Calculated properties

Task: estimate the r2SCAN+D3(BJ) result for a 2D sheet of orthorhombic GaSBr [Pmn2$_{1}$] (N = 2 layers).
Answer: mean distance to the nearest neighbour 2.284 Å, height between the outermost atoms 13.76 Å and mean spacing of the layers 7.940 Å

Q: What does HSE give for the (100) surface of InP [P42/mnm] (10.8 Å film)?
A: The mean distance to the nearest neighbour is 2.508 Å, the distance between the film's outermost nuclei is 8.565 Å and the shortest distance between two atoms is 2.456 Å.

Task: estimate the r²SCAN result for the hexagonal FePt$_{3}$(10$\bar{1}$1) surface [P6$_{3}$/mmc] (9.7 Å thick film).
Answer: mean distance to the nearest neighbour 2.614 Å, distance between the film's outermost nuclei 8.741 Å and shortest distance between two atoms 2.499 Å

Q: What does r²SCAN give for the tetragonal TiTaMo$_{2}$(110) surface [P4mm] (6.7 Å thick film)?
A: The mean distance to the nearest neighbour is 2.677 Å, the distance between the film's outermost nuclei is 4.399 Å and the shortest distance between two atoms is 2.632 Å.